gas-phase reaction TiCp2Cl2 + H2O → TiCp2Cl(OH) + HCl by ωB97M(2)//PBE0-D3(BJ) (remark: not checked against measurements; the barrier from the reactants' complex may be much higher) => enthalpy of activation, ΔH‡, at T = 298 K for a single step, with separated reactants as the zero of enthalpy 90.5 kJ/mol
gas-phase reaction CoCp(CO) + Si(NH2)4 → CoH(NHSi(NH2)3)Cp(CO), second reactant: a molecular model of an amino group; surface modeled: silicon nitride by r2SCAN-D4//ωB97X-D3(BJ) (remark: not checked against measurements) => H(TS) − H(separated reactants) at 298 K on the singlet (S = 0) surface 38.7 kJ/mol
gas-phase reaction BiI3 + H2O → BiI2(OH) + HI by r2SCAN-D4//ωB97M-V (remark: not checked against measurements; the saddle lies below the separated products; the barrier from the reactants' complex may be much higher) => enthalpy of activation, ΔH‡, at T = 298 K for a single step, with separated reactants as the zero of enthalpy 62.7 kJ/mol
gas-phase reaction Ru(Me-amd)2(CO)2 → RuH(Me-amd)(CO)2 + CH3NC(CH3)NCH2, Me-amd: N,N'-dimethylacetamidinate by r2SCAN-D4//PBE0-D3(BJ) (remark: the same calculation in ωB97M-V missed its lab check on main-group barriers; the saddle lies below the separated products; a bond opens before this saddle, over an unknown barrier) => activation enthalpy at 298 K (one step) 113.9 kJ/mol
the gas-phase reaction As(NHMe)3 → AsH(NHMe)2 + HN=CH2 by ωB97M-V//PBE0-D3(BJ) (remark: not checked against measurements) => enthalpy of activation at 298 K (one step) 225.9 kJ/mol, one-step free-energy barrier, ΔG‡, at T = 298 K and p = 1 bar 227 kJ/mol, one-step free-energy barrier, ΔG‡, at T = 500 K and p = 1 bar 227 kJ/mol, one-step free-energy barrier, ΔG‡, at T = 700 K and p = 1 bar 228 kJ/mol
the gas-phase reaction In(tBu)3 → InH(tBu)2 + Me2C=CH2 by CCSD(T)//PBE0-D3(BJ) (remark: not checked against measurements) => enthalpy of activation at 298 K (one step) 150.1 kJ/mol
gas-phase reaction Co(Me-amd)2 → Co(Me-amd)(CH3) + CH3NCNCH3, Me-amd: N,N'-dimethylacetamidinate by ωB97M(2)//PBE0-D3(BJ) (remark: the same calculation in ωB97M-V missed its lab check on main-group barriers; the saddle lies below the separated products; a ground state's spin is unsure; a bond opens before this saddle, over an unknown barrier) => activation enthalpy at 298 K (one step) 236.6 kJ/mol
gas-phase reaction ReO3(OiPr) → ReO3(OH) + propene by ωB97M(2)//PBE0-D3(BJ) (remark: not checked against measurements) => enthalpy of activation at 298 K (one step) 185.1 kJ/mol
formation of MoH(C6H6)(NH2)(CO)2 from Mo(C6H6)(CO)2 and NH3 by gas-phase oxidative addition by PW6B95-D3(BJ)//ωB97X-D3(BJ) (remark: the same calculation in ωB97M-V missed its lab check on activation energies) => H(TS) − H(separated reactants) at 298 K on the singlet (S = 0) surface 42.6 kJ/mol
gas-phase reaction HfCl4 + Si(OOH)(OSiH3)3 → Hf(OOSi(OSiH3)3)Cl3 + HCl, second reactant: a molecular model of a hydroperoxide; surface modeled: silica by PBE0-D3(BJ)//ωB97X-D3(BJ) (remark: not checked against measurements; the saddle lies below the separated products; another of the model's groups binds in the highest saddle, which may lie too low) => H(TS) − H(separated reactants) at 298 K on the singlet (S = 0) surface -27.6 kJ/mol
the gas-phase reaction SiBr4 + H2S → SiBr3(SH) + HBr by ωB97M-V//PBE0-D3(BJ) (remark: not checked against measurements; the barrier from the reactants' complex may be much higher) => enthalpy of activation, ΔH‡, at T = 298 K for a single step, with separated reactants as the zero of enthalpy 149.2 kJ/mol, apparent Gibbs free energy barrier of the single step at 298 K and 1 bar, relative to infinitely separated reactants 190 kJ/mol, apparent Gibbs free energy barrier of the single step at 500 K and 1 bar, relative to infinitely separated reactants 218 kJ/mol, apparent Gibbs free energy barrier of the single step at 700 K and 1 bar, relative to infinitely separated reactants 246 kJ/mol
gas-phase reaction Zr(nPr)(OMe)3 → ZrH(OMe)3 + propene by PBE0-D3(BJ) (remark: not checked against measurements) => enthalpy of activation at 298 K (one step) 126.4 kJ/mol, one-step entropy change on activation at 298 K and 1 bar -12 J/(mol K)